Task: estimate the r2SCAN result for FeIr3 (Cmmm) (remark: metallic, and in good metals electrons carry most of the heat).
Answer: B/G ratio 1.83, longitudinal sound velocity 5.34 km s⁻¹, shear wave velocity 3.00 km s⁻¹, Debye sound velocity vD 3.34 km s⁻¹, Debye temperature θD 414 K and κph,min 1.1 W/m·K

Task: estimate the r2SCAN result for Ca2RuP4 (P21/c).
Answer: B/G ratio 1.57, longitudinal sound velocity 6.66 km s⁻¹, shear wave velocity 3.91 km s⁻¹, Debye sound velocity vD 4.33 km s⁻¹, Debye temperature θD 481 K and κph,min 1.1 W/m·K

Task: estimate the r2SCAN result for Ca6CuZn2 (Immm).
Answer: intraband plasma frequency 2.40 eV, root-mean-square Fermi velocity 3.04 ×10⁵ m/s, ρλ 28.7 ×10⁻¹⁶ Ω m², minimum plasma energy ħω_p 2.16 eV, maximum plasma frequency 2.78 eV and resistivity–mean free path product along the best axis 24.0 ×10⁻¹⁶ Ω m²

Q: What does HSE06 give for Au5GeBi (P4/mmm)?
A: The theoretical VBM–CBM gap is 0.00 eV.

Q: What does r2SCAN give for TlOsTaO6 (Cm)?
A: The NN Os–O separation is 1.81 Å, the NN Ta–O separation is 1.87 Å and the NN Tl–O separation is 2.62 Å.

Q: What does r2SCAN give for Ti6NbAl5 (Cmmm)?
A: The E_form is -0.36 eV/atom.

Q: What does r2SCAN+rVV10 give for EuYbI4 (P2/m)?
A: The effective density of states at the valence band edge at room temperature is 5.2e+21 per cm³, the valence-band separation Ev1 − Ev2 within the VBM spin channel is 0.00 eV and the absolute energy difference between the majority- and minority-spin VBMs is 0.01 eV.

Q: What does HSE06 give for TlMnNpCl6 (P-31c)?
A: The largest unsigned sphere-projected magnetic moment among manganese sites is 4.50 μB and the largest unsigned sphere-projected magnetic moment among neptunium sites is 3.69 μB.

Q: What does r2SCAN give for La5Al9 (R-3m)?
A: The g(EF) is 0.67 per eV per atom.

Task: estimate the r2SCAN result for AgPdPtO4 (Imma).
Answer: total magnetic moment per atom 0.00 μB per atom

Q: What does r2SCAN give for VCr3Al (Cm)?
A: The resistivity–mean free path product along the worst axis is 42.2 ×10⁻¹⁶ Ω m².

Task: estimate the r2SCAN result for Rh2Pt2Zn (C2/m).
Answer: NN Rh–Zn separation 2.67 Å and NN Rh–Pt separation 2.70 Å